Simulation summary

We ran HSEsol on a neutral indium vacancy defect in tetragonal TaNbIn (I4mm) (27-atom cell) and found that its DOS near EF (about ±0.4 eV) is 0.589 states/eV per atom. We ran LAK on GeSiC3 (Cm) and found that its DOS near EF (about ±0.4 eV) is 0.119 states/eV per atom. When orthorhombic YMoN₃ (Ama2) is calculated with hybrid DFT (HSE06), the V/N is 14 Å^3/atom. When substitutional zinc on the gallium site in tetragonal LaAu₅Ga₂Sn (P4/mmm) (1 in 8) is calculated with HSE12s, the DOS near EF (about ±0.4 eV) is 0.342 states/eV per atom. When triclinic Ba₂PN₃ (P-1) is calculated with MACE-MPA-0+D3(BJ) (machine-learned potential), the GH is 28.49 GPa, the modulus of elasticity (Hill average) is 76.06 GPa, the polycrystalline Poisson's ratio ν (Hill average) is 0.335, the aggregate compressional wave velocity VP is 4.503 km/s, the polycrystalline transverse sound velocity is 2.244 km/s and the elastic-constant Debye temperature TD is 291.5 K. We ran MACE-MPA-0+D3(BJ) (machine-learned potential) on MgCd3TeSe3 (R3m) and found that its GH is 12.70 GPa, its modulus of elasticity (Hill average) is 34.71 GPa, its frequency of the highest optical mode at Γ in the computed cell is 263.6 cm-1, its energy of mixing ΔE_mix (reference states: MgCd₃Te₄ and MgCd₃Se₄, both in space group P-43m) is 12.41 meV/atom, its polycrystalline Poisson's ratio ν (Hill average) is 0.367 and its aggregate compressional wave velocity VP is 3.447 km/s. When Pb substituting for Si in Mg2LaSi2 (P4/mmm) (1 in 16) is calculated with DFT (r2SCAN), the DOS near EF (about ±0.4 eV) is 0.324 states/eV per atom. When Cl substituting for B in TbRh3B2 (P6/mmm) (1 in 12) is calculated with DFT (PBEsol), the substitution energy E_sub is 2.2 eV.